DFT results

When Sn substituting for In (10-fold site) in BaIr2In9 in P6/mmm (1 in 18) is calculated with PBEsol, the substitution energy is 0.15 eV.
We ran SevenNet-0 (machine-learned potential) on an Ag-on-Pd substitution (Ag_Pd) in Ca2PtPd in P4/mmm, No. 123 (1 of 8 replaced) and found that its substitution energy is 0.66 eV.
When a Ni-on-Cu substitution (Ni_Cu) in Ti2FePt2CuAl2 in P-4m2, No. 115 (1 of 4 replaced) is calculated with BEEF-vdW (remark: doubtful: it includes the strain energy of another functional's geometry), the substitution energy is -0.46 eV.
We ran r2SCAN+rVV10 on a Li-on-Ni substitution (Li_Ni) in CrB-type NiB (1 of 12 replaced) and found that its substitution energy is 0.76 eV.